Compound & Space group & Case & Functional & Remark & Formation energy [eV per atom] \\
\hline
Mo$_2$SeTe$_3$ & C2/m & free-standing 2D crystal, layer number N = 1 & LDA & doubtful: it includes the strain energy of another functional's geometry & -0.34 \\
BiKSeTe & R3m & - & PET-OMAD-S (machine-learned potential) & - & -0.69 \\